Simulation summary

| compound | space group | case | theory | electronic density of states near the Fermi level (within about 0.4 eV) [states/eV per atom] |
|---|---|---|---|---|
| AgZnBi | C2/m, No. 12 | neutral zinc on the bismuth site, 24-atom host supercell | r2SCAN meta-GGA | 0.265 |